Simulation summary

Calculations on CuIn3As2Se2 in P-4m2 with DFT (LDA) yield an atomic volume of 25 Å³/atom. Calculations on cubic NbIr$_3$ in Pm-3m (under biaxial strain of +1.5% in the (001) plane) with DFT (PBEsol) yield a theoretical electronic band gap of 0.0 eV. With rVV10, we obtain for trigonal ZrSnPtS$_6$ in P3m1 (remark: without LO-TO splitting) a highest optical phonon frequency at Γ of 339 1/cm. Calculations on tetragonal Zr$_4$NiCo in I422 with hybrid DFT (HSE06) yield a theoretical electronic band gap of 0.0 eV. Calculations on hexagonal AuLiIn$_2$O$_4$ in P-6m2 (pressure: 4 GPa) with HISS yield a lowest optical-branch frequency at the BZ center (negative for an imaginary mode) of -139.7 1/cm. With DFT (r2SCAN), we obtain for orthorhombic silver sesquioxide (Ag$_2$O$_3$) in Fdd2 (under uniaxial strain of +1.5% in the [001] direction) a strain energy E$_s$ of 0.329 meV/atom and a uniaxial stress σ (positive in tension) of 0.557 GPa. With AK13, we obtain for tetragonal CaZnPb$_2$As$_4$ in I-4 an electron effective mass of 0.11 m0. With DFT (LDA), we obtain for AlB2-type tantalum diboride in P6/mmm (remark: without LO-TO splitting) a highest optical phonon frequency at Γ of 828 1/cm.